First-principles data

| Formula | Symmetry | Case | Method | Remark | Result |
|---|---|---|---|---|---|
| β-LiAl | Fd-3m | +1.5% biaxial strain in the (110) plane | rev-vdW-DF2 | - | volume 16.5 Å³/atom |
| monoclinic Mg3ZnSe3Te | Cm, #8 | - | MACE-MPA-0 (machine-learned potential) | - | bulk modulus 44 GPa |
| trigonal Pd9AgAu2 | P-3m1, #164 | - | PBEsol | - | volume 15.1 Å³/atom |
| trigonal Zr2PtS6 | P-3m1, #164 | under uniaxial strain of +3% in the [1-100] direction, other dimensions fixed | r2SCAN+D3(BJ) | without LO-TO splitting | highest zone-center phonon frequency 352 cm-1 |